First-principles data

monoclinic HfO2 in P21/c, F on O's site next to Lu on Hf's site, charge +1, spin 1/2, on the O site with 3 Hf at a mean 2.08 Å, about C1 symmetry, nucleus: Hf with 7 O at 2.06 to 2.18 Å, 2.13 Å from the atom with the most spin / r2SCAN on HSE06 geometries (remark: the isotropic part lacks core polarization) / isotropic hyperfine coupling constant of ¹⁷⁷Hf -19.2 MHz / axial part (A∥ − A_iso)/2 of the ¹⁷⁷Hf hyperfine tensor 0.71 MHz
ordered Hf0.5Zr0.5O2 in Pc, monoclinic, Al–Ta complex (AlZr–TaHf), polar orthorhombic phase, Hf and Zr in alternate (001) planes, charge -1, spin 1/2, about C1 symmetry, nucleus: Hf with 7 O at 2.04 to 2.25 Å, 3.49 Å from the atom with the most spin / r2SCAN on HSE06 geometries (remark: hardly checked against measurements for such a metal; the isotropic part lacks core polarization) / isotropic hyperfine coupling constant of ¹⁷⁷Hf 17.5 MHz / axial part (A∥ − A_iso)/2 of the ¹⁷⁷Hf hyperfine tensor 0.39 MHz